Within r2SCAN molecular dynamics, the recoil ejection of F from the surface of initially bare Al(100), then modified (added F: 3.1 per nm²) (kick along the outward normal to the F atom, which has 1 F-Al bond to the surface and is outermost, 1.27 nm² cell at 0 K) (remark: not checked against measurements) is found to have an outward E_kin of F after escape (estimate for 8.192 eV recoil) of 0.21 eV and an outward E_kin of F after escape (estimate for 10.12 eV recoil) of 2.46 eV.